Simulation summary

When triclinic Ag3Ti2F14 (space group P-1) is calculated with r2SCAN+U, the calculated band gap is 0.00 eV.
When monoclinic Sc3CNF2 (space group P2/m) is calculated with HSE06 hybrid DFT, the calculated band gap is 0.82 eV.
We ran HSE06 hybrid DFT on Tl2HgO2 (space group C2/m) and found that its calculated band gap is 1.88 eV.
When KLiPbO2 (space group C2/m) is calculated with HSE06+D3, the calculated band gap is 3.36 eV.
When cubic Cs2AgCuF6 (space group Fm-3m) is calculated with HSE06 hybrid DFT, the calculated band gap is 2.42 eV.
When Li2MnF6 (space group P42/mnm) is calculated with r2SCAN+U, the calculated band gap is 3.60 eV.
When tetragonal NiSiP2 (space group P-4m2) is calculated with HSE06 with spin-orbit coupling, the calculated band gap is 0.00 eV.
When orthorhombic Lu7Ru2Te2 (space group Imm2) is calculated with DFT (PBE), the calculated band gap is 0.00 eV.
We ran HSE06 hybrid DFT on PbFCl-type SrClF and found that its calculated band gap is 7.36 eV.
We ran r2SCAN+U on Ba4Fe4O9 (space group Pmmm) and found that its calculated band gap is 0.00 eV.
We ran r2SCAN+rVV10 on hexagonal Sc2CF2 (space group P6_3mc) and found that its calculated band gap is 1.23 eV.
We ran r2SCAN+U on MoBr3 (space group Pm-3m) and found that its calculated band gap is 1.36 eV.